First-principles data

| Formula | Space group | Case | Method | Remark | Result |
|---|---|---|---|---|---|
| Ta | Im-3m, #229 | randomly distributed Br_Ta substitutional defects, concentration of 6.0 per 100 host sites, no thermal vibrations, isotropic average | r2SCAN + Kubo-Greenwood on PBEsol geometries | - | residual (zero-temperature) resistivity 46.6 μΩ-cm; ratio of residual resistivity ρ0 to defect content 7.8 μΩ cm per % of sites |
| Al | Fm-3m, #225 | randomly distributed Zn_Al substitutional defects, concentration of 25.0 per 100 host sites, no thermal vibrations, isotropic average | PBEsol + Kubo-Greenwood | - | residual (zero-temperature) resistivity 3.4 μΩ-cm; ratio of residual resistivity ρ0 to defect content 0.14 μΩ cm per % of sites |
| amorphous Ti48Si12C40 | - | melt-quenched, atoms at rest | LDA + Kubo-Greenwood on PBEsol geometries | the same calculation in r2SCAN missed its lab check on glasses; some light atoms bonded to each other; a learned potential made the glass | residual electrical resistivity ρ_res 223 μΩ-cm |
| TiSi | Pnma, #62 | randomly distributed Ti_Si substitutional defects, defect concentration 6.2 per 100 sites overall, 12% on the Si sublattice, FM starting configuration, frozen lattice, orientationally averaged, 1/ρ = 1/ρ_↑ + 1/ρ_↓ | PBEsol + Kubo-Greenwood | spin mixing could raise it; may be somewhat high, as the method gives the perfect crystal a resistivity too; the host has few or slow carriers, so it may be off severalfold; relaxed without spin | residual (zero-temperature) resistivity 169 μΩ-cm; ratio of residual resistivity ρ0 to defect content 27 μΩ cm per % of sites |
| RhAl | Pm-3m | randomly placed Si atoms on Al sites, 6.1 per 100 lattice sites, or 12% of the Al sites, atoms at rest, averaged over directions | r2SCAN + Kubo-Greenwood on PBEsol geometries | the extrapolation to zero broadening is over 20% unsure | residual (zero-temperature) resistivity 9.5 μΩ-cm; ratio of residual resistivity ρ0 to defect content 1.5 μΩ cm per % of sites |
| a-Mo72Si18O10 | - | static configuration from a melt quench | LDA + Kubo-Greenwood on PBEsol geometries | the same calculation in r2SCAN missed its lab check on glasses; a learned potential made the glass | residual electrical resistivity ρ_res 146 μΩ-cm |
| Ru | P6_3/mmc, #194 | randomly distributed Ti_Ru substitutional defects, concentration of 6.2 per 100 host sites, no thermal vibrations, isotropic average | r2SCAN + Kubo-Greenwood on PBEsol geometries | - | residual (zero-temperature) resistivity 24.3 μΩ-cm; ratio of residual resistivity ρ0 to defect content 3.9 μΩ cm per % of sites |
| a-Ti36W24N40 | - | static configuration from a melt quench | LDA + Kubo-Greenwood on PBEsol geometries | the same calculation in r2SCAN missed its lab check on glasses; its elements have begun to separate, so it may depend on the cell's size; a learned potential made the glass | residual electrical resistivity ρ_res 213 μΩ-cm |